DFT results

Compound  Symmetry  System  Theory  Calculated minimum direct energy gap [eV]
SSb4SeTe4  Pm  ultrathin sheet, layer count 2  PBEsol+D3(BJ)  0.381